Simulation summary

We ran r2SCAN+rVV10 on tetragonal Ca3Li5RbB21F6 (P4/mmm, No. 123) and found that its density ρ is 2.68 g/cm3, its E_compound − E_competing phases is 29 meV per atom and its energy of cohesion is 5.55 eV atom⁻¹.